rhombohedral Ti3Rh4Au [#166] was studied in HISS, where its average DOS within approximately ±0.2 eV of the Fermi level equals 0.376 states/eV per atom.